Simulation summary

RPBE-D3//r2SCAN+rVV10 gives CF$_{3}$ adsorbate on Si(111) with a complete Si–H termination layer (coverage 0.87 per nm², reacted: CHF3 (with H from the surface, unbound)) (remark: not checked against measurements; other products may be lower) an energy of reactive adsorption from the gas phase, negative for exothermic adsorption of -1.37 eV.